DFT results

TiN (100), bare, H2 adsorbed on a full inhibitor layer of butanoic acid (bound by nPrCOOH → C4H7O2* + ½ H2; 5.6 per nm²), A = 1.78 nm² per cell by transition-state theory on optB88-vdW//r2SCAN+rVV10 (remark: r2SCAN+rVV10 missed its lab check on layers' densities and losses) => log10 of the rate constant for non-dissociative desorption in s⁻¹ at 150 °C 12.1, log10 of the rate constant for non-dissociative desorption in s⁻¹ at 250 °C 12.0, log10 of the rate constant for non-dissociative desorption in s⁻¹ at 350 °C 12.0, log10 of the rate constant for non-dissociative desorption in s⁻¹ at 450 °C 11.9
a-HfO2 with a surface OH coverage of 6.7 per nm², reaction Hf(NMe2)4 → HfC8H24N4(H)* (in which the surface's O-H bond parts, with what it took from the surface in brackets; Hf(NMe2)4 = tetrakis(dimethylamido)hafnium) at a full inhibitor layer of 1,2-ethanedithiol (bound by ethanedithiol + OH* → C2H5S2* + H2O; 3.3 per nm²), A = 1.19 nm² per cell by rev-vdW-DF2//r2SCAN+rVV10 (remark: not checked against measurements; one patch of a glass that a learned potential made; other bonds change too) => ΔE, separated reactants → adsorbed products -1.13 eV
bare (0001) face of ruthenium, reaction C3H4F3S* → C3H4F3* + S* at a full inhibitor layer of CF3C2H4SH (bound by CF3C2H4SH → C3H4SF3* + ½ H2; 5.7 per nm²), A = 1.57 nm² per cell by optB88-vdW//r2SCAN+rVV10 (remark: r2SCAN+rVV10 missed its lab check on layers' densities and losses) => barrier height 0.80 eV
bare W(110), reaction [C6H12BO2]* + MoCl5 → Cl* + [C6H12BO2]MoCl4* at a full inhibitor layer of pinacolborane (bound by HBpin → BC6H12O2* + ½ H2; 2.7 per nm²), 1.48 nm² cell, gas at 10 Pa by transition-state theory on r2SCAN+rVV10 (remark: not checked against measurements; each molecule is taken to wait as the bound ion; from a constrained structure, not a true saddle; other bonds change too; the adsorbed precursor is ionized, so this holds only at about one per cell; the top may be a constrained point on the way into the layer; the top may be too high; with estimated vibrations) => base-10 logarithm of the per-site net rate in s⁻¹ at 250 °C, assuming no competing reactions -8.6, base-10 logarithm of the per-site net rate in s⁻¹ at 400 °C, assuming no competing reactions -4.1, base-10 logarithm of the per-site net rate in s⁻¹ at 550 °C, assuming no competing reactions -1.5